First-principles data

r2SCAN predicts that tetragonal Nb₅Si₂P (space group I4/mcm) has a perceptual lightness L* of 77, a CIELAB a* of 1, a CIELAB yellow-blue coordinate b* of 3 and a C* (CIELAB color) of 3.

r2SCAN gives YRhSn3 (space group I4mm) an average Bader volume of Y of 19.2 Å^3, an average Bader volume of Rh of 23.6 Å^3 and an average Bader volume of Sn of 26.3 Å^3.